Calculations on CaSiTeO6 (P312) with r2SCAN meta-GGA yield a crystallographic density D_x of 4.55 g/cc, a decomposition energy ΔE_d (compound minus competing phases) of 10 meV per atom and an E_coh per atom of 5.20 eV atom⁻¹. Calculations on the (001) surface of ThGeS (I4/mmm) with r2SCAN meta-GGA yield a surface formation energy of 0.57 J m-2. With r2SCAN meta-GGA, we obtain for the (11-1) K2NdAs5O15 surface (Cc, No. 9) (remark: may be polar) a surface formation energy of 0.65 J m-2. With HSE06 hybrid DFT, we obtain for CuGaTeS (Cc, No. 9) a computed E_gap of 1.63 eV. With r2SCAN meta-GGA, we obtain for InZr2Se4 (P2/m, No. 10) an E_f of -1.32 eV atom⁻¹. With r2SCAN+rVV10, we obtain for La4Cu2O (C2/m, No. 12) a modulus of rigidity (G) of 21 GPa and an elastic modulus (E) of 55 GPa. Calculations on the (02-1) surface of Mg2Zr5O12 (P-1) with r2SCAN+rVV10 yield a surface formation energy of 1.35 J m-2. Calculations on Ag2MgGeTe4 (I-42m, No. 121) with MPB, on r2SCAN with the gap of HSE06 yield a shortest wavelength with anomalous dispersion in a waveguide of 1818 nm.